DFT (r2SCAN) run on O'3-sodium nickel oxide, (100) face, 7.5 Å film finished: average nearest-neighbor distance = 1.970 angstrom, slab thickness between the outermost nuclei = 6.910 angstrom, shortest interatomic distance d_min = 1.842 angstrom
DFT (r2SCAN) run on VMo4 (#166), (0001) face, 4.5 Å film finished: average nearest-neighbor distance = 2.426 angstrom, slab thickness between the outermost nuclei = 3.131 angstrom, shortest interatomic distance d_min = 2.366 angstrom
hybrid DFT (HSE06) run on LiNbO3-type magnesium metastannate, (11-20) face, 10.5 Å film finished: average nearest-neighbor distance = 1.999 angstrom, slab thickness between the outermost nuclei = 9.938 angstrom, shortest interatomic distance d_min = 1.903 angstrom
DFT (PBEsol) run on Hf2S3, (010) film, about 11 Å thick, with Te for the outermost S finished: average nearest-neighbor distance = 2.521 angstrom, thickness between the outermost atoms = 9.870 angstrom, distance from a substituted site to the nearest host atom in the film = 2.731 angstrom
DFT (PBEsol) run on Rb2AuCuTe2, (100) film, about 8 Å thick (on the ordered crystal's own axes), with K for the outermost Rb finished: average nearest-neighbor distance = 2.844 angstrom, thickness between the outermost atoms = 4.313 angstrom, distance from a substituted site to the nearest host atom in the film = 3.545 angstrom
hybrid DFT (HSE06) run on scheelite-type hafnium germanate, (101) face, 13.2 Å film finished: average nearest-neighbor distance = 1.815 angstrom, slab thickness between the outermost nuclei = 12.67 angstrom, shortest interatomic distance d_min = 1.715 angstrom
DFT (r2SCAN) run on Y3AgZn2 (#123), (101) face, 6.7 Å film finished: average nearest-neighbor distance = 2.949 angstrom, slab thickness between the outermost nuclei = 5.495 angstrom, shortest interatomic distance d_min = 2.887 angstrom
DFT (r2SCAN) run on Rh4NiIn5 (#123), (101) face, 9.2 Å film finished: average nearest-neighbor distance = 2.662 angstrom, slab thickness between the outermost nuclei = 8.638 angstrom, shortest interatomic distance d_min = 2.562 angstrom
DFT (r2SCAN) run on ScRu4Sn6 (#121), (001) face, 4.9 Å film finished: average nearest-neighbor distance = 2.765 angstrom, slab thickness between the outermost nuclei = 3.699 angstrom, shortest interatomic distance d_min = 2.695 angstrom
hybrid DFT (HSE06) run on Cd2HgSe2Te (#8), (010) face, 11.0 Å film finished: average nearest-neighbor distance = 2.652 angstrom, slab thickness between the outermost nuclei = 9.524 angstrom, shortest interatomic distance d_min = 2.585 angstrom
DFT (r2SCAN) run on VPdS2 (P-6m2), (11-20) surface, 7.7 Å film finished: average nearest-neighbor distance = 2.264 angstrom, slab thickness between the outermost nuclei = 6.485 angstrom, shortest interatomic distance d_min = 2.208 angstrom
DFT (r2SCAN) run on MgNb2Ir2 (P4/mbm), (100) surface, 3.8 Å film finished: average nearest-neighbor distance = 2.595 angstrom, slab thickness between the outermost nuclei = 2.354 angstrom, shortest interatomic distance d_min = 2.535 angstrom